Computed values

| Compound | Symmetry | Theory | Remark | Harmonic mean of the directional hole effective masses [m₀] |
|---|---|---|---|---|
| rhombohedral ordered Sn1.5Si1.5N4 | R3 | PBEsol | doubtful | 1.313 |